Computed values

WC predicts that Ni3CoGeSi3 (Pm) (ε_biax = +3% in the (010) plane, all other strains zero) has an electronic density of states near the Fermi level (within about 0.2 eV) of 0.322 states/eV per atom.
PBE+D3(BJ) gives the niobium tungsten selenide NbWSe4 (P-6m2) an electronic density of states near the Fermi level (within about 0.2 eV) of 0.462 states/eV per atom.
PBEsol predicts that the hafnium vanadium oxide HfVO4 (Cmmm) (under uniaxial strain of +2.25% in the [001] direction) has an electronic density of states near the Fermi level (within about 0.2 eV) of 0.520 states/eV per atom, a DOS spin polarization near EF of 99.99 %, a maximum spin magnetic moment on a single atom of 1.018 μB, an energy difference ΔE with respect to the unstrained lattice of 4.813 meV atom⁻¹ and a σ (uniaxial, tension positive) of 6.577 GPa.
PBE predicts that Bi3Se2S (P-3m1) (remark: doubtful) has an electronic density of states near the Fermi level (within about 0.2 eV) of 0.478 states/eV per atom.
LDA+SOC gives SiGe (P63/mmc) (at 2 GPa) an electronic density of states near the Fermi level (within about 0.2 eV) of 0.359 states/eV per atom and an average Fermi velocity of 11.19 10⁵ m/s.
PBE gives the tungsten arsenide WAs2 (C2/m) an electronic density of states near the Fermi level (within about 0.2 eV) of 0.409 states/eV per atom.
PBE gives SrAl2Si2 (P-3m1) an electronic density of states near the Fermi level (within about 0.2 eV) of 0.135 states/eV per atom.
RPBE gives HfZrTiN3 (P3m1) an electronic density of states near the Fermi level (within about 0.2 eV) of 0.365 states/eV per atom.
r2SCAN gives the hafnium palladium selenide HfPdSe4 (P2/m) ((100)-plane biaxial strain: +3%) (remark: doubtful) an electronic density of states near the Fermi level (within about 0.2 eV) of 0.187 states/eV per atom.
PBE gives the Ni-Ag-Co compound NiAgCo2 (P4mm) an electronic density of states near the Fermi level (within about 0.2 eV) of 1.047 states/eV per atom, an average Fermi velocity of 2.793 10⁵ m/s, a DOS spin polarization near EF of -65.91 %, a maximum spin magnetic moment on a single atom of 1.703 μB, an unscreened plasma energy averaged over polarisation directions of 5.974 eV and an in-plane Drude plasma frequency of 6.285 eV.
rVV10 gives HgInB2C2 (P-3m1) (in the LiHgB2C2 lattice) an electronic density of states near the Fermi level (within about 0.2 eV) of 0.254 states/eV per atom.
PBEsol gives ordered HfS0.5SeTe0.5 (P3m1) ((0001)-plane biaxial strain: +1.2%) an electronic density of states near the Fermi level (within about 0.2 eV) of 0.182 states/eV per atom.